formula & case & method & remark & rigid-layer shear mode frequency [cm⁻¹] \\
\hline
a bilayer of GaSe-type GaInSe2 (Se-Ga-In-Se from the bottom) on GaSe-type GaInSe2 (Se-In-Ga-Se from the bottom) in AbbA BaaB stacking & sites lettered from the bottom, anions in capitals & r²SCAN+rVV10 & not checked against measurements; rough, as the fitted sliding curve is poor & 12.4 \\